First-principles data

Mg3Pd3Ga2 [Cmcm], (110) surface, 7.7 Å film; GGA-PBEsol; work function φ 3.90 eV
CaPt2Ga2 [P4/nmm], (100) surface, 8.2 Å film; GGA-PBEsol; work function φ 3.88 eV
Zr3NbBi, (001) film, about 11 Å thick (on the ordered crystal's own axes), with Sn for the outermost Bi; r²SCAN; work function φ 4.27 eV
orthorhombic SrMgAg (100) [No. 62], 7.7 Å thick; DFT-LDA; work function φ 3.54 eV
cubic Cr4AlTe8 (001) [No. 216], 5.5 Å thick; HISS (remark: doubtful: this k-mesh is coarse for a metal); work function φ 5.49 eV
USb [Pm-3m], (110) surface, 10.4 Å film; GGA-PBEsol; work function φ 3.91 eV
tetragonal LaNiSiN (100) [No. 129], 7.6 Å thick; r²SCAN; work function φ 2.85 eV
orthorhombic Nb3Mo2Ru (010) [No. 65], 13.5 Å thick; HSE; work function φ 4.27 eV
Mn3Rh, (111)-oriented slab, ca. 8 Å thick; optPBE-vdW; work function φ 5.13 eV
TiV6Mo5, (010) film, about 13 Å thick ({110} on the underlying cubic axes), with Ta for the outermost V; r²SCAN; work function φ 4.92 eV
monoclinic Sr3Au2In7 (100) [No. 12], 5.0 Å thick; r²SCAN; work function φ 3.51 eV
layered LiMoO2 (10-10) [No. 166], 6.4 Å thick; r²SCAN; work function φ 3.96 eV
tetragonal Ca2PdH4 (100) [No. 139], 8.8 Å thick; HSE (remark: doubtful); work function φ 3.41 eV
orthorhombic MnFe3PtPd (110) [No. 25], 8.5 Å thick; r²SCAN; work function φ 4.75 eV
HfB2, (10-11)-oriented slab, thickness ~15 Å, Zr replacing the outermost Hf atoms; HSE12s; work function φ 4.09 eV
monoclinic Ga2AsSb (100) [No. 4], 11.4 Å thick; HSE (remark: doubtful: this k-mesh is coarse for a metal); work function φ 4.48 eV
monoclinic La2PdZn (010) [No. 11], 9.2 Å thick; GGA-PBEsol; work function φ 3.13 eV
orthorhombic YB2C (100) [No. 55], 10.0 Å thick; HSE; work function φ 2.98 eV
tetragonal WAs (110) [No. 109], 3.5 Å thick; r²SCAN; work function φ 4.54 eV
tetragonal Sc2Ti2Sn2O (100) [No. 139], 6.2 Å thick; HSE; work function φ 3.80 eV
hexagonal CaHgSn (10-10) [No. 186], 8.3 Å thick; r²SCAN; work function φ 4.02 eV
MgPd2Cu, (110)-oriented slab, thickness ~11 Å, Mn replacing the outermost Cu atoms; r²SCAN; work function φ 4.31 eV
tetragonal CaPd2InGa (100) [No. 129], 6.5 Å thick; GGA-PBEsol; work function φ 3.91 eV
tetragonal Hf3RuZn2 (110) [No. 123], 6.9 Å thick; N12; work function φ 3.91 eV
monoclinic La8AgCu2 (110) [No. 12], 9.9 Å thick; GGA-PBEsol; work function φ 2.75 eV
orthorhombic Mn6Co5Pt (001) [No. 71], 18.2 Å thick; HISS (remark: doubtful: the cells may be in different spin or electronic states, so their differences needn't come from the stated change); work function φ 4.11 eV
MgLaAgIn [F-43m], (110) surface, 10.3 Å film; HSE03+SOC; work function φ 3.54 eV
tetragonal Ti3Nb2 (001) [No. 139], 14.5 Å thick; r²SCAN; work function φ 3.37 eV
Mg6AuGa [I4/mmm], (100) surface, 12.3 Å film; HSE; work function φ 3.82 eV
monoclinic Pd2Au5Ag2 (100) [No. 12], 8.5 Å thick; SCAN+rVV10 (remark: doubtful); work function φ 5.03 eV
Ag3Cu4 [I4/mmm], (100) surface, 4.2 Å film; HSE (remark: doubtful); work function φ 4.10 eV
tetragonal CdS (110) [No. 136], 17.5 Å thick; r²SCAN (remark: doubtful); work function φ 4.83 eV; vs lab value: CdS (P63mc): work function = 5.01 eV